monoclinic Ru<sub>2</sub>Cr (C2/m, monoclinic), biaxially strained by -2.4% in the (001) plane by r2SCAN -> a-axis length 9.371 Å, b-axis lattice constant 2.605 Å, c-axis lattice parameter 6.348 Å, mass per unit volume 11.22 g/cm³, mean nearest-neighbour (NN) spacing 2.532 Å, shortest Ru–X distance (X in the first shell) 2.518 Å
monoclinic MgLi<sub>2</sub>I<sub>4</sub> (P2/m, monoclinic) by HSE12 (remark: doubtful: it includes the strain energy of another functional's geometry) -> total-energy difference E − E(ordered Cmmm) 56.59 meV per atom